Ag2CdSnS3Se (Cm) was studied in hybrid DFT (HSE06), where its threshold energy for strong absorption (10 per micrometer) equals 2.804 eV, its reflectivity at 589 nm equals 18.63 %, its index of refraction at 589 nm equals 2.496, its imaginary refractive index (589 nm) equals 0.218, its index of refraction at 193 nm equals 2.255 and its imaginary refractive index (193 nm) equals 1.258.

A substitutional As impurity at the Ge site (AsGe) in L12 Fe3Ge (1 in 8) was studied in DFT (PBEsol) (remark: doubtful), where its total spin magnetic moment of the cell equals 49.21 μB.

A (100) slab of scandium aluminum silicide (Sc2AlSi2) (P4/mbm) (9.8 Å film) was studied in r²SCAN+rVV10 (remark: doubtful), where its electronic density of states near the Fermi level (within about 0.2 eV) equals 0.591 states/eV per atom.

RuIr5 (Cmmm) was studied in DFT-LDA, where its electronic density of states near the Fermi level (within about 0.2 eV) equals 0.878 states/eV per atom.

Co2Pd3Ni intermetallic (P1) was studied in hybrid DFT (HSE06), where its electronic density of states near the Fermi level (within about 0.4 eV) equals 0.317 states/eV per atom, its near-EF spin polarization equals -30.55 % and its maximum local spin moment equals 2.300 μB.

Zr4AsSe3S2 (C2/m) was studied in SevenNet-0 (machine-learned potential), where its transverse acoustic velocity vT in polycrystalline form equals 2.247 km/s and its θD from the mean sound velocity equals 261.0 K.

Within HLE17, L21 TiCo2Al (remark: doubtful: the average over energy may be far from the value at the Fermi level itself, and can even change the other way) is found to have a near-EF spin polarization of 75.97 %.

Within MACE-MPA-0 (machine-learned potential), a substitutional Ge impurity at the O site (GeO) (site 3 of 4) in hexagonal YInO3 (P63cm) (1 in 18) is found to have a ΔE_sub of 7.38 eV.

Within PBEsol+SOC, europium cobalt ruthenium silicide (EuCoRuSi2) (I-4m2) is found to have an electronic density of states near the Fermi level (within about 0.4 eV) of 1.442 states/eV per atom, a maximum local spin moment of 6.354 μB and a magnitude of the largest atomic orbital magnetic moment of 0.516 μB.

NbMn2 intermetallic (P63/mmc) was studied in DFT (PBEsol), where its electronic density of states near the Fermi level (within about 0.4 eV) equals 1.448 states/eV per atom.

A neutral Zr vacancy (VZr) in zirconium tantalum niobium telluride (Zr2TaNbTe8) (P-3m1) (36-atom cell) was studied in r²SCAN+D3(BJ), where its electronic density of states near the Fermi level (within about 0.4 eV) equals 0.523 states/eV per atom.

A substitutional In impurity at the Al site (InAl) in Pt4Pd3Al intermetallic (C2/m) (1 in 4) was studied in hybrid DFT (HSE06), where its electronic density of states near the Fermi level (within about 0.4 eV) equals 0.742 states/eV per atom.

Cd4Se3Te (Amm2) was studied in DFT (r2SCAN), where its unit cell dimension a equals 4.419 Å, its b-axis length equals 8.832 Å and its c lattice constant equals 12.46 Å.

Within DFT-LDA, the (100) surface of AlSb (P42/mnm) (11.2 Å film) is found to have an E_vac − E_VBM of 5.18 eV. Experiment gives AlSb (F-43m) an ionisation energy of 5.2 eV.

Within DFT (r2SCAN), a (11-20) slab of Ta3Cu2Al3 intermetallic (P3m1) (4.4 Å film) is found to have a work function φ of 4.27 eV.

BeCd3Te2Se2 (Cmm2) was studied in DFT (PBEsol) (remark: doubtful), where its directionally averaged hole effective mass (harmonic mean) equals 0.549 m_0.